Simulation summary

hexagonal FePt2(10-10) surface (P-62m), film 19.1 angstroms in thickness
functional: r2SCAN+rVV10
net spin moment: 1.36 μB/atom

tetragonal K3In2Br5 (I4/mmm)
functional: HSE06
mean atomic volume: 37.2 Å^3/atom

Cr4N (Fdd2), (010) surface, 6.9 Å film
functional: LDA
density of states within about 0.2 eV of the Fermi energy: 1.052 states/eV per atom

orthorhombic MgZnO2(100) surface (Pmma), film 14.8 angstroms in thickness
functional: HSE06
E_vac − E_VBM: 6.06 eV

B2 RuSi
functional: SCAN+rVV10
density of states within about 0.4 eV of the Fermi energy: 0.121 states/eV per atom

tetragonal Sr2Au4InGa3 (P-4m2), neutral gallium monovacancy (4-fold site), vs. pure elements, 30 atoms/cell
functional: PBEsol
formation energy: 1.17 eV

V10Mn (C2/m), (001) surface, 14.6 Å film
functional: PBEsol
density of states within about 0.2 eV of the Fermi energy: 1.471 states/eV per atom

monoclinic Zr2InN (P21/m), phosphorus-on-nitrogen substitution, 1 out of 8
functional: HISS
density of states within about 0.4 eV of the Fermi energy: 0.417 states/eV per atom

monoclinic Ti2Cr2C3(001) surface (C2/m), film 4.8 angstroms in thickness
functional: r²SCAN
remark: doubtful: the cells may be in different spin or electronic states, so their differences needn't come from the stated change
work function: 4.25 eV

monoclinic HfSi2O6 (C2/c)
functional: DSH+SOC
theoretical widest gap in the density of states around EF: 9.656 eV
theoretical occupied-unoccupied gap: 9.656 eV

monoclinic Zn2SeMoO7 (P21)
functional: HSE06
theoretical widest gap in the density of states around EF: 5.370 eV
theoretical occupied-unoccupied gap: 5.370 eV

orthorhombic InGa3P3Sb (Pmm2), neutral antisite antimony on the indium sublattice, vs. pure elements, 32 atoms/cell
functional: PBEsol
formation energy: 1.27 eV

orthorhombic Co2Pt7 (Fmmm)
functional: r²SCAN
mean atomic volume: 14.5 Å^3/atom

triclinic Sr3Ca15Bi2Te16 (P1), distant pair
functional: optB86b-vdW
remark: doubtful: the moment doesn't fit the electron count, so bands are partly filled on this k-mesh
total spin magnetic moment of the cell: 1.252 μB
highest spin moment of any atom: 0.198 μB

2H-WS2, lead-on-tungsten substitution, 1 out of 8
functional: mBEEF
remark: doubtful: it includes the strain energy of another functional's geometry
ΔE_sub: 6.90 eV

monoclinic Sn3Ge3S4Te2 (Cm)
functional: PBEsol
crystallographic density Dx: 5.585 g cm⁻³
average nearest-neighbor distance: 2.648 Å
unit-cell edge length a: 17.69 Å
b lattice parameter: 4.025 Å
c lattice constant: 8.129 Å
angle between the a and c axes of the conventional cell: 100.4 °